Simulation summary

Task: estimate the DFT-PBEsol result for monoclinic Zn₃Au₂Sr₂Si₃ (space group C2) (remark: doubtful: the cell and its end members may not have kept one structure).
Answer: energy of mixing from SrAuZn3 and SrAuSi3 in the I4mm structure 12.34 meV/atom